Computed values

| compound | space group | system | theory | remark | result | measured |
|---|---|---|---|---|---|---|
| Ag4 Bi1 Pb1 | F-43m | - | DFT-HSE06 | - | average volume per atom 22.0 A^3/atom | - |
| O2 Si1 | Cc | +3% shear strain between [010] and [001] | DFT-r2SCAN | - | average electron effective mass 0.55 mₑ | O2 Si1 (amorphous): electron mass = 0.5 m_e (film, tunnelling effective mass, thermally grown thin oxide, Fowler-Nordheim tunnelling) |
| Ca2Pt2GaSn3 | Cm | at 0.5 GPa | SG4 | - | DOS near E_F (about ±0.2 eV) 0.326 states/eV per atom | - |
| As2 Cu1 Sb1 | I-42d | +1.5% biaxial strain in the (001) plane | SevenNet-0 (machine-learned potential) | - | average volume per atom 25.2 A^3/atom | - |
| Au2 Cu1 Ni3 Sn2 | Pm | +1.2% uniaxial strain along [100] | optPBE-vdW | - | theoretical E_gap 0.00 eV | - |
| Br2 H1 K1 | I4/mcm | +4.5% shear strain between [001] and [100] | DFT-HSE06 | - | mean nearest-neighbour distance 2.129 Å; shortest K nearest-neighbour distance 3.424 Å; distance from potassium to the furthest atom in its first coordination sphere 3.550 Å | - |
| Y4BiSb3 | Cmmm | at 2 GPa | DFT-r2SCAN | - | DOS near E_F (about ±0.2 eV) 0.113 states/eV per atom | - |
| ordered Ge0.6Sn0.4Se0.4Te0.6 | C2/m | - | PET-OMat-S (machine-learned potential) | - | average volume per atom 27.6 A^3/atom | - |
| Br1 Cu1 | P63mc | at 3 GPa | GLLB-SC | - | average electron effective mass 0.20 mₑ | Br1 Cu1 (cubic (Td), F-43m) at ambient pressure: electron mass = 0.25 m_e (single crystal) |
| C1 Nb2 | P-3m1 | - | HSEsol | - | average volume per atom 13.7 A^3/atom | - |
| Ag1 Cu4 Sn1 | C2 | - | DFT-HSE06 | without LO-TO splitting | highest-frequency Γ mode without LO–TO splitting 200 1/cm | - |
| Pb4MgS2Se3 | R-3m | - | DFT-r2SCAN | - | average electron effective mass 0.26 mₑ | - |
| Mn1 Ni4 Pd1 | F-43m | spins tetrahedral | DFT-r2SCAN | - | net magnetization 0.00 μB per atom | - |
| Li8 O8 Sn1 Zr1 | Amm2 | - | DFT-HSE06 | - | theoretical E_gap 5.04 eV | - |
| As3 Cd2 Cs1 Mg2 | Pmmm | - | rSCAN | doubtful: it includes the strain energy of another functional's geometry | energy relative to the P-4m2 phase -0.90 meV atom⁻¹ | - |
| LiScTaCoCu2Al3 | Pm | - | DFT-PBEsol | without LO-TO splitting | highest-frequency Γ mode without LO–TO splitting 370 1/cm | - |
| Ba1 H1 N1 Sr1 | Cm | -2% biaxial strain in the (010) plane | DFT-PBEsol | - | average volume per atom 19.8 A^3/atom | - |
| Al1 Co5 Ir1 Mo1 | Amm2 | -1% biaxial strain in the (100) plane | DFT-r2SCAN | - | energy difference ΔE with respect to the unstrained lattice 4.123 meV atom⁻¹; average in-plane stress (tensile positive) -5.451 GPa | - |
| FeIn2S4 | I-4 | - | DFT-PBEsol | - | lattice parameter a 5.445 Å; lattice constant c 11.00 Å; density 4.212 g/cc; mean nearest-neighbour distance 2.339 Å | FeIn2S4 (indite, Fd-3m): density = 4.59 g/cm³ |
| C18H10Cl2N2O4 | P21/c | at 6 GPa | r2SCAN+D3(BJ) | doubtful | lattice parameter a 11.86 Å; lattice constant b 3.284 Å; lattice constant c 16.99 Å; mean nearest-neighbour distance 1.197 Å | - |
| VMo2 | I4/mmm | - | DFT-r2SCAN | - | theoretical E_gap 0.00 eV | - |
| Ta2Fe3Ni | R-3m | spins parallel | DFT-PBEsol | - | lattice parameter a 4.691 Å; lattice constant c 11.78 Å; density 13.05 g/cc; mean nearest-neighbour distance 2.489 Å | - |
| NbPtSSe3 | P3m1 | - | rVV10 | - | DOS near E_F (about ±0.2 eV) 0.490 states/eV per atom; G_H 23.86 GPa; E_VRH 60.48 GPa; single-crystal elastic constant C11 124.9 GPa; single-crystal elastic constant C12 37.53 GPa; single-crystal elastic constant C13 22.73 GPa | - |
| Be4CdSe5 | P3m1 | - | GLLB-SC | - | average electron effective mass 0.47 mₑ | - |